Calculated properties

formula	symmetry	method	result
GaCl2	Pnna	hybrid DFT (HSE06)	computed bandgap 4.55 eV
Si: silicon with 1 B and 1 Si added, structure 6df081	-	PBEsol	energy change from the start 0.22 eV